At the SCAN+rVV10 level, a Nb-for-Ga substitution (NbGa) (site 2 of 2) in beta-Ga2Se3 (substituted fraction x = 1/12) shows a net spin moment of the cell of 2 μB and a largest spin moment on one atom of 1.334 μB.